First-principles data

## TiZrBa2O6 (P4/mmm, tetragonal), -2.4% equibiaxial strain in (001)
PBE results
remark: doubtful: it includes the strain energy of another functional's geometry
elastic strain energy: 40.26 meV per atom

## SnSiGe2 (P3m1), +3.6% uniaxial strain along [1-100], other dimensions held
PBE results
elastic strain energy: 10.32 meV per atom
axial stress under uniaxial loading (tensile positive): 3.588 GPa

## AlGa2InO6 (R3, rhombohedral), uniaxial strain ∥ [0001]: +2%
PBE results
elastic strain energy: 2.741 meV per atom
axial stress under uniaxial loading (tensile positive): 4.824 GPa

## BaSrTi2O6 (P4/mmm), -2.4% uniaxial strain along [110], other dimensions held
CHGNet 0.3.0 (machine-learned potential) results
elastic strain energy: 6.674 meV per atom
axial stress under uniaxial loading (tensile positive): -7.135 GPa